Computed values

With r2SCAN, we obtain for Ga3Rh2Sr(010) in Cmcm, #63 a vacuum work function of 3.40 eV.

With r2SCAN, we obtain for Th6MnHg2 in P-62m a G of 24 GPa and an elastic modulus of 63 GPa.

Calculations on orthorhombic perovskite scandium chromite(100) with r2SCAN yield a γ_surf of 1.90 J/m^2.

With G0W0@r2SCAN, we obtain for Nb5SiB2 in I4/mcm an inelastic lifetime τ of 2 eV electrons in the G0W0 approximation of 11.4 fs, an inelastic mean free path of electrons at 2 eV from one-shot GW of 4.7 nm, an inelastic mean free path of electrons at 5 eV from one-shot GW of 0.6 nm, an inelastic lifetime τ of 2 eV holes in the G0W0 approximation of 7.0 fs and an inelastic mean free path (IMFP) of 2 eV holes from G₀W₀ of 1.3 nm.

With Boltzmann equation in r2SCAN+rVV10, we obtain for GdAgTe2 in P-421m (temperature: 300) an average frequency-normalised phonon linewidth at 300 K (Boltzmann transport, r2SCAN) of 4.87 % and an off-diagonal fraction κOD/κL at 300 K (BTE, r2SCAN) of 13.46 %.

Calculations on IrCoSr3O6 in R-3c, #167 with HSE06 yield a computed minimum vertical gap between the valence and conduction bands of 1.73 eV.

Calculations on NdTbS3 in Pnma with r2SCAN (remark: 4f moments left out) yield a magnetic moment per atom of 0.00 μB per atom.

Calculations on BeZnO2 in Pna2_1, #33 with r2SCAN yield a magnetic moment per atom of 0.00 μB per atom.

Calculations on Ag2GeS3(100) in Cmc2_1, #36 with r2SCAN yield a γ_surf of 0.17 J/m^2.

With r2SCAN, we obtain for the (111) surface of Cd2Ta2O7 in Fd-3m (remark: may be polar) a γ_surf of 2.01 J/m^2.

With the Bethe-Salpeter equation (on r2SCAN's bands, from G0W0's gap), we obtain for BaGeTeO6 in P-6c2 a computed optical gap (first bright exciton, based on the G₀W₀ band gap) of 5.72 eV.

Calculations on the (01-12) surface plane of Ba3CdTa2O9 (barium cadmium tantalate) in P-3m1, #164 with r2SCAN yield a valence band maximum below the vacuum level of 5.75 eV.

Calculations on CdSrK2Sb2 in Pmc2_1, #26 with HSE06 yield a 300 K lattice thermal conductivity (LTC) along a from the Peierls–Boltzmann equation using HSE06 of 1.09 W/mK, a κ_lat along the b axis at 300 K from the phonon Boltzmann equation in HSE06 of 0.59 W/mK, a lattice part of the thermal conductivity parallel to c at 300 K (Boltzmann transport theory, HSE06 hybrid DFT) of 0.87 W/mK, a Λ50 at 300 K (phonon BTE, HSE06) of 13.4 nm, a HSE06-BTE average κ_lat at 300 K with no isotope scattering of 0.85 W/mK and a four-phonon scattering fraction for heat-carrying phonons at 300 K (BTE, HSE06) of 9.2 %.

With r2SCAN, we obtain for the (211) surface of L12 NbRu3 in Pm-3m a vacuum work function of 4.33 eV.

With r2SCAN, we obtain for Ho3N2Se in P63/mmc an atomic volume of 16.9 A^3/atom.

With r2SCAN, we obtain for WMg3N4 in Pmn2_1, #31 an aa component of the lattice thermal conductivity tensor at 300 K (BTE with r2SCAN force constants) of 38.73 W/mK, a BTE-calculated b-direction phonon thermal conductivity κph at 300 K in r2SCAN of 31.51 W/mK, a phonon thermal conductivity along the c axis at 300 K from r2SCAN Boltzmann transport calculations of 41.66 W/mK, a phonon mean free path at which the normalized cumulative κL reaches 0.5 (BTE with r2SCAN, T = 300 K) of 205.5 nm, a lattice contribution to the thermal conductivity at 300 K (directional average, single isotope per element, r2SCAN + BTE) of 38.70 W/mK and a four-phonon scattering fraction for heat-carrying modes at 300 K from the Boltzmann transport equation with r2SCAN of 2.3 %.

Calculations on ferroelectric strontium bismuth tantalum oxide (element: O, site: O3) with the Bethe-Salpeter equation for an X-ray absorption spectrum (on r2SCAN's bands) (remark: at one of O's 5 sites) yield an O K-edge XANES first-peak cross section (BSE) of 2.08 Mb.

With Meep, on r2SCAN, we obtain for Pt9MnLi2 in P4/mmm, #123 a wire-grid PER at 248 nm of 17.7 dB and a wire-grid transmittance T at λ = 248 nm of 45 %.

Calculations on Tl3AlCl6 in Cmc21 with r2SCAN+rVV10 yield a calculated density of 4.40 g/cc, a ΔE vs. competing phases of 46 meV atom⁻¹ and an E_coh per atom of 3.33 eV/atom.

Calculations on W2Ti in Fmmm, #69 with r2SCAN yield a bulk modulus K of 235 GPa.

With r2SCAN+rVV10, we obtain for In2IrSr(010) in Cmcm, #63 a γ_surf of 0.90 J/m^2.

With r2SCAN, we obtain for RuScB2 in Pnma, #62 a G of 126 GPa and an elastic modulus of 318 GPa.

With HSE06, we obtain for RuMgO4 in P2/c, #13 a computed minimum vertical gap between the valence and conduction bands of 1.47 eV.

With r2SCAN, we obtain for Th3AsN3 in R-3, #148 a magnetic moment per atom of 0.00 μB per atom.

Calculations on Sc4S3 in Pm-3m with r2SCAN yield an atomic volume of 19.3 A^3/atom.

With r2SCAN, we obtain for Au3Sc in Pmmn, #59 a transport spin polarization (negative if minority spins dominate) of 0.00 %, a lowest Drude plasma frequency in any crystal direction of 3.96 eV, a largest principal plasma frequency of 5.22 eV, a resistivity–mean free path product of 15.0 10⁻¹⁶ Ω m², a best-axis ρλ product of 12.9 10⁻¹⁶ Ω m² and a resistivity times electron mean free path along the axis where the product is largest of 21.7 10⁻¹⁶ Ω m².

With r2SCAN, we obtain for Ba2S3 in C2/c, #15 a magnetic moment per atom of 0.00 μB per atom.

Calculations on Ir2Ba3O9 in R-3c, #167 with r2SCAN (remark: without scattering by spins) yield an aa component of the lattice thermal conductivity tensor at 300 K (BTE with r2SCAN force constants) of 2.03 W/mK, a BTE-calculated b-direction phonon thermal conductivity κph at 300 K in r2SCAN of 2.03 W/mK, a phonon thermal conductivity along the c axis at 300 K from r2SCAN Boltzmann transport calculations of 1.96 W/mK, a lattice contribution to the thermal conductivity at 300 K (directional average, single isotope per element, r2SCAN + BTE) of 2.02 W/mK and a phonon thermal conductivity κph in the direction where it is highest, from the Boltzmann equation with r2SCAN at 300 K of 2.03 W/mK.

With r2SCAN, we obtain for Ba3NaO(21-30) in P6_3/mmc, #194 a vacuum work function of 2.39 eV.

Calculations on AlCo6Mn5 in Cmmm, #65 with r2SCAN yield a second-highest principal plasma energy divided by the highest of 0.88, a flat-surface solar absorptance of 45 %, a light transmittance τv of a layer of thickness 10 nm under daylight illumination of 20 %, a plasmonic FOM (−Re ε/Im ε) at 633 nm of 0.00, a reflectance (633 nm) of 45 % and a variation of reflectance R with polarisation at 633 nm of 1 points.

With r2SCAN+rVV10, from the optical spectrum, we obtain for VTaC in P3m1, #156 a Drude plasma energy ħω_p of 2.96 eV.

With r2SCAN, we obtain for Ca3La3B5O15 in P6_3mc, #186 a G of 61 GPa and an elastic modulus of 156 GPa.